Simulation summary

formula; symmetry; case; method; D(E) averaged from about 0.2 eV below to about 0.2 eV above EF [states/eV per atom]
palladium nickel germanide PdNiGe2; Pmn2_1; (100) surface plane, 7.0 Å thin film; DFT-PBEsol; 0.465